Q: What does r2SCAN meta-GGA give for 2H-NaTaS2(0001) (alternate slab termination) (remark: may be polar)?
A: The surface formation energy is 1.07 J/m^2.

Task: estimate the DFT (PBEsol) result for Mo3N4(100) (space group Pm-3m).
Answer: surface formation energy 1.03 J/m^2

Task: estimate the r2SCAN meta-GGA result for Ba3Pt4Au11(10-10) (space group P-62m).
Answer: surface formation energy 0.96 J/m^2

Task: estimate the r2SCAN meta-GGA result for the (013) surface of Ag2BiIClF3 (space group P-1) (remark: perhaps lowered by a distortion).
Answer: surface formation energy 0.15 J/m^2

Q: What does r2SCAN meta-GGA give for Gd2Th2UO10(0001) (space group R-3m)?
A: The surface formation energy is 0.91 J/m^2.

Q: What does r2SCAN meta-GGA give for Ta2Os(116) (space group I4/mmm)?
A: The surface formation energy is 2.98 J/m^2.

Task: estimate the r2SCAN meta-GGA result for the (001) surface of Nb2Mo3O14 (space group Pm) (remark: may be polar).
Answer: surface formation energy 0.89 J/m^2

Q: What does r2SCAN meta-GGA give for Ba5Sn4O13(001) (space group P4/mmm)?
A: The surface formation energy is 0.54 J/m^2.

Q: What does r2SCAN meta-GGA give for Mn2Co3Ge(11-20) (space group P-3m1)?
A: The surface formation energy is 2.19 J/m^2.

Q: What does r2SCAN meta-GGA give for the (100) surface of Zr4CoNi3Ge4 (space group P-43m)?
A: The surface formation energy is 1.92 J/m^2.

Q: What does r2SCAN meta-GGA give for a (100) slab of Ta2O5 (tantala) (space group Pmmn)?
A: The surface formation energy is 0.91 J/m^2.

Task: estimate the r2SCAN meta-GGA result for the (010) surface of CuNbO3 (space group C2/m).
Answer: surface formation energy 0.81 J/m^2

Task: estimate the r2SCAN meta-GGA result for Ba4CaZnSe2O12(10-14) (space group R-3m).
Answer: surface formation energy 0.90 J/m^2

Q: What does r2SCAN+rVV10 give for half-Heusler TaIrSn(110)?
A: The surface formation energy is 2.57 J/m^2.

Q: What does r2SCAN meta-GGA give for CaIr2Si2(103) (space group P4/nmm)?
A: The surface formation energy is 1.54 J/m^2.

Q: What does r2SCAN meta-GGA give for Y5Ni2(11-1) (space group C2/c) (spin-paired calculation)?
A: The surface formation energy is 1.14 J/m^2.